Computed values

Crystal	Symmetry	Method	Electronic density of states near the Fermi level (within about 0.2 eV) [states/eV per atom]	Average Fermi velocity [10⁵ m/s]
SiGe	I-4m2, #119	LAK	0.337	13.75